DFT results

- Be2(NH3)B2N2F4 [P1], carriers: holes: HSE06 with spin-orbit coupling where it matters, at 300 K valence-band DOS effective mass m_d* from HSE06 2.60 m₀
- calcium zirconium nitride Ca7ZrN6 [Ibam]: HSE06 with spin-orbit coupling where it matters, at 300 K valence-band DOS effective mass m_d* from HSE06 2.64 m₀